DFT results

With r²SCAN, we obtain for ZrTi$_3$Si$_3$Ge (Pm) (ε$_{biax}$ = +1.2% in the (001) plane) a lattice constant a of 5.174 Å, a unit-cell parameter b of 3.744 Å, a cell parameter along the c axis of 6.631 Å, a mass per unit volume of 5.064 g/cm3, a mean nearest-neighbour distance of 2.548 Å and a shortest Zr–neighbor distance in the first coordination shell of 2.658 Å. With PBEsol, we obtain for LaInN$_2$ (P4/mmm) a mass per unit volume of 7.441 g/cm3, a mean nearest-neighbour distance of 2.463 Å, a lattice constant a of 3.572 Å, a cell parameter along the c axis of 4.927 Å and a ⟨d$_{NN}$⟩ (In site, 6-fold coordination) of 2.505 Å. With PET-OMat-S (machine-learned potential), we obtain for MnFe$_3$ (Pmm2) (ε$_{biax}$ = -0.8% in the (010) plane) a V/N of 10.1 Å³/atom. Calculations on AlBNP (P-6m2) (+1.5% biaxial strain in the (0001) plane) with PET-OMat-S+D3(BJ) (machine-learned potential) (remark: without LO-TO splitting) yield a maximum zone-center phonon frequency (no LO-TO splitting) of 978 1/cm.